First-principles data

* K2LuScS4 (R-3m): HSE06 formation energy -1.99 eV per atom
* PbS2Sn (Pmc21, orthorhombic): r²SCAN+rVV10 volume 25.2 Å³ per atom
* F4O4Ti3 (Pm, monoclinic): r2SCAN density 3.21 g/cm³, cohesive energy 6.08 eV/atom
* 1T-TiS2 (P-3m1): r²SCAN, for the best-conducting or the mean polarisation photon energy at which transitions between bands give an ε2 of 1 for the best-conducting or the mean polarisation 0.53 eV
* CaGaLi (Pnma, orthorhombic): r2SCAN density 2.94 g/cm³, energy above competing phases 40 meV/atom, cohesive energy 2.50 eV/atom, states at Fermi level 0.23 per eV per atom
* AgPbMgF5 (P-1): r2SCAN calculated least direct gap 2.40 eV
* Cl3H3MgS (R3m, rhombohedral): LDA depth of absorption at 30.4 nm by TDDFT 323.6 nm, depth of absorption at 58.4 nm by TDDFT 12.2 nm, reflectance at 30.4 nm by TDDFT 0.28 %, reflectance at 58.4 nm by TDDFT 9.4 %, depth of absorption at 30.4 nm over that at 58.4 nm 26.6
* HgTaVO6 (Cm): r²SCAN, of the electrons alone birefringence 0.061, refractive index 2.289